DFT results

Crystal & Symmetry & System & Functional & Remark & Result & experiment \\
\hline
gamma′-Ni3Al & Pm-3m & Pb substituting for Ni, 1 in 24 & DFT (r2SCAN) & doubtful & ΔE_sub 2.26 eV & - \\
AuCo4Ru4 & I4/mmm & - & hybrid DFT (HSE06) & - & computed electronic band gap 0.00 eV & - \\
InAg2NaCl6 & R3 & - & hybrid DFT (HSE06) & - & computed widest DOS gap near the Fermi level E_F 3.509 eV; computed ε(lowest unoccupied) − ε(highest occupied) 3.509 eV & - \\
NiSr8Ba6 & R-3 & (0001) facet, film thickness 13.9 Å & BEEF-vdW & doubtful: it includes the strain energy of another functional's geometry & surface formation energy 0.33 J m-2 & - \\
Cd3Zn5S2Se4Te2 & Cm & - & DFT-PBEsol & - & m_e* 0.08 m0 & - \\
HfSc2N3 & P-3m1 & P(N) (next to 3 Hf and 3 Sc), on 1 of 12 sublattice sites & DFT (r2SCAN) & doubtful & ΔE_sub 3.61 eV & - \\
ordered In0.2Al0.8Sb & I-4m2 & - & PET-MAD-S 1.6 (machine-learned potential) & - & B_0 49 GPa & - \\
ordered Ga0.2Al0.8Sb & I-4m2 & (100) facet, film thickness 4.4 Å & hybrid DFT (HSE06) & - & computed electronic band gap 1.99 eV & Ga0.2Al0.8Sb (alloy, F-43m): band gap 1.49 eV (300 K, cast ingot, p-type 8.6e17 to 2.8e18 cm-3, optical) \\
Ta6Nb & C2/m & - & BEEF-vdW & - & near-Fermi-level density of states (DOS, window half-width ≈ 0.2 eV) 1.367 states/eV per atom & - \\
MgCdSe2 & Cm & - & DFT (r2SCAN) & - & cell length a 14.16 Å; b 4.276 Å; c lattice constant 7.378 Å; density 4.450 g/cm^3; mean distance to the closest neighbouring atom 2.590 Å; lattice angle β of the conventional cell 100.1 ° & - \\
Ni2FeMn & R3m & (11-20) facet, film thickness 3.7 Å & hybrid DFT (HSE06) & doubtful: the result may owe much to the strain of another method's geometry & magnetic moment 2.25 Bohr magnetons per atom & - \\
SnAlBaH & P3m1 & neutral V(H), 36-atom supercell & DFT (r2SCAN) & - & computed ε(lowest unoccupied) − ε(highest occupied) 0.000 eV & - \\
ordered In0.2Al0.8N & I-4 & (100) facet, film thickness 10.6 Å & DFT (LDA) & - & conduction band minimum below the vacuum level 5.31 eV & - \\
CsMoTeO6 & P312 & - & PET-OMat-S (machine-learned potential) & - & volume 18.8 Å³/atom & - \\
SnMgSr & Pnma & (001) facet, film thickness 8.7 Å & PBEsol+D3(BJ) & - & E_vac − E_VBM 1.85 eV & - \\
gamma-H4NBr & P4/nmm & - & rev-vdW-DF2 & - & B_0 16 GPa & H4NBr (solid, Pm-3m): bulk modulus 16.4 GPa (single crystal, 320 K, from single-crystal elastic constants, cubic) \\
Ga7InAsP7 & Pmm2 & near pair & hybrid DFT (HSE06) & doubtful: the cells may differ in a second way, such as a distortion that only some of them made, so their differences needn't come from the stated change & pair interaction energy (negative = attractive) -0.002 eV & - \\
SnPtMg2 & P4/mmm & Al(Pt), on 1 of 8 sublattice sites & MGGAC & - & near-Fermi-level density of states (DOS, window half-width ≈ 0.4 eV) 0.331 states/eV per atom & - \\
NiIr2 & - & slab cut parallel to the (001) plane, ~12 Å thick ({110} of the parent cubic lattice), outermost Ir replaced by Rh & DFT-PBEsol & - & work function Φ 4.36 eV & - \\
Ni2TiTe3 & P21/m & neutral V(Te) (next to 3 Ni and 1 Ti), supercell size: 24 atoms, reference: pure elements & PET-OMat-S (machine-learned potential) & doubtful: it includes the strain energy of another functional's geometry & E_f 2.60 eV & - \\
Al7Ga7O12F2 & P-1 & near pair & r2SCAN+SOC & - & near-Fermi-level density of states (DOS, window half-width ≈ 0.4 eV) 0.091 states/eV per atom & - \\
CaMg6VO8 & P4/mmm & neutral O vacancy (next to 5 Mg and 1 V), 32-atom cell & DFT-PBEsol & doubtful: the moment doesn't fit the electron count, so bands are partly filled on this k-mesh & total magnetic moment per cell 5.875 μ_B; largest local magnetic moment (spin contribution) 2.233 μ_B & - \\
FeCo2Ni & P4mm & (110) surface, 3.5 Å film & DFT-PBEsol & - & computed electronic band gap 0.00 eV & - \\
Ni2Co2GeSi3 & Fmm2 & (110) facet, film thickness 8.8 Å & DFT (r2SCAN) & doubtful & work function Φ 4.85 eV & - \\
Ag3CrS4 & I-42m & neutral V(S), supercell size: 32 atoms, reference: pure elements & hybrid DFT (HSE06) & doubtful: it includes the strain energy of another functional's geometry & E_f 1.79 eV & - \\
Zn2Hg2CdTe5 & I-4m2 & (100) facet, film thickness 4.5 Å & DFT-PBEsol & - & conduction band minimum below the vacuum level 3.54 eV & - \\
In3Rh2Ti3 & P-62m & Nb(Ti), on 1 of 9 sublattice sites & DFT (r2SCAN) & - & cell length a 7.308 Å; c lattice constant 3.051 Å; avg. dopant–NN distance (12 neighbors) 2.922 Å; relative change in volume per atom 0.367 % & - \\
In2Ag4B2PSe7 & P1 & near pair & r2SCAN-L & - & computed widest DOS gap near the Fermi level E_F 0.796 eV; computed ε(lowest unoccupied) − ε(highest occupied) 0.000 eV & - \\
CoSc2As & Amm2 & (010) facet, film thickness 10.7 Å & DFT-PBEsol & - & work function Φ 3.67 eV & - \\
CoFe8 & I4/mmm & - & MS0 & - & computed electronic band gap 0.00 eV & - \\
NaRbCsAs & P63mc & - & MACE-MPA-0 (machine-learned potential) & - & polycrystalline shear wave velocity 1.276 km s⁻¹; Debye temperature from elastic wave velocities 122.9 K & - \\
GaCu3Y2Ge4 & C222 & Ag(Cu) (4-fold site), on 1 of 9 sublattice sites & DFT-PBEsol & - & near-Fermi-level density of states (DOS, window half-width ≈ 0.4 eV) 0.236 states/eV per atom & - \\